Computed values

When CoMn₂Ni [No. 12] is calculated with DFT-PBEsol, the density of states within about 0.4 eV of the Fermi level is 1.361 states/eV per atom and the energy of mixing from MnCo and MnNi in the Pmma structure is 13.64 meV/atom.

We ran DFT-HSE06 on Re at the Si position in C40 CrSi₂ (1 in 18) (remark: doubtful: the cell isn't fully relaxed) and found that its calculated gap between filled and empty levels is 0.000 eV.

We ran DFT-r2SCAN on In₁₅V [No. 71] (close pair) (remark: doubtful: the reference from which the result counts may be unsound) and found that its interaction energy of the pair (negative for attraction) is -0.284 eV.

When the (100) surface of SrMoNiP2 [I-4m2] (3.9 Å film) is calculated with PBEsol+SOC (remark: doubtful: differences from other cells or methods may come from unequal k-meshes, smearings or other settings), the largest spin moment on one atom is 1.191 μB.

When neutral H at an interstitial site in AgGaSc [No. 187] (36-atom cell, from the pure elements) is calculated with r²SCAN+SOC, the formation energy is 0.1 eV.

We ran DFT-PBEsol on a film with its surfaces parallel to the (110) planes of CuNbRu₂Ta₂ (about 8 Å thick, with Co for the outermost Ru) and found that its density of states within about 0.2 eV of the Fermi level is 0.911 states/eV per atom.

We ran DFT-HSE06 on a (010) film of K2NaGaAs2 (about 7 Å thick) and found that its calculated band gap is 1.3 eV.

When the (010) surface of BiIn₃Se₆ [No. 11] (8.3 Å film) is calculated with HSE12, the calculated smallest direct gap is 2.736 eV.

We ran vdW-DF3-opt2 on a sheet of WMoS2Se2 [Pmc21] (1 layer) and found that its electron affinity is 4.2 eV.

When a neutral C vacancy (site 1 of 3) in Ge2SiC [Pm] (24-atom cell, from the pure elements) is calculated with DFT-PBEsol, the formation energy is -0.4 eV.

We ran DFT-PBEsol on K at the vanadium position in L12 Pd₃V (1 in 8) and found that its substitution energy is 1.8 eV.

We ran DFT-HSE06 on K₂PtTe₂ [No. 71] and found that its calculated band gap is 1.5 eV.